Simulation summary

Ca$_{3}$Pd$_{2}$Sn$_{3}$ (C2/m, monoclinic) by r²SCAN → ε$_{2}$ at 0.5 eV excluding the intraband (Drude) term 48, ε$_{2}$ at 0.75 eV excluding the intraband (Drude) term 45, ε$_{2}$ at 1 eV excluding the intraband (Drude) term 40, ε$_{2}$ at 1.25 eV excluding the intraband (Drude) term 24, ε$_{2}$ at 1.5 eV excluding the intraband (Drude) term 17, ε$_{2}$ at 2 eV excluding the intraband (Drude) term 12
Cl$_{8}$Na$_{6}$Sr (Fm$\bar{3}$m, cubic) by r²SCAN+rVV10 → average volume per atom 23.9 Å³/atom
Pt$_{4}$Sc$_{2}$Si$_{3}$ (Cmce, orthorhombic) by r²SCAN → reflectivity for light of wavelength 450 nm 43 %, reflectivity for light of wavelength 550 nm 47 %, reflectivity for light of wavelength 633 nm 50 %, reflectivity for light of wavelength 650 nm 51 %
CFe$_{2}$Si$_{2}$Tm$_{2}$ (C2/m, monoclinic) by r²SCAN → ħω_p 1.58 eV, rms electron group velocity at E$_{F}$ 2.11 ×10⁵ m/s, ρ·λ 46.2 ×10⁻¹⁶ Ω m², minimum plasma frequency 1.28 eV, maximum Drude plasma frequency 1.77 eV, resistivity × MFP along the best axis 37.0 ×10⁻¹⁶ Ω m²
CaGe$_{6}$Rh$_{4}$ (I$\bar{4}$2m, tetragonal) by r²SCAN → shortest Rh–Ge bond length 2.39 Å, shortest Ca–Rh bond length 3.06 Å
FeTa$_{5}$W$_{4}$ (P4/mmm, tetragonal) by r²SCAN → Ta 5d orbital occupancy per atom 4.0, normalized first moment of the occupied Ta 5d projected density of states about E$_{F}$ -2.30 eV, W 5d orbital occupancy per atom 5.0, normalized first moment of the occupied W 5d projected density of states about E$_{F}$ -2.13 eV, Fe 3d orbital occupancy per atom 6.8, normalized first moment of the occupied Fe 3d projected density of states about E$_{F}$ -2.10 eV
Br$_{9}$C$_{2}$Dy$_{5}$ (P2$_{1}$/c, monoclinic) by r²SCAN+rVV10 → electron m* at 17° relative to the a–b plane normal 2.7 m_0, electron mass 17° off the a-axis 20 m_0
Zr3NiIr2Ga2Al (Amm2) by r²SCAN → shortest Ni–Al bond length 2.46 Å, shortest Ni–Ga bond length 2.48 Å, shortest Ir–Al bond length 2.69 Å, shortest Zr–Ir bond length 2.75 Å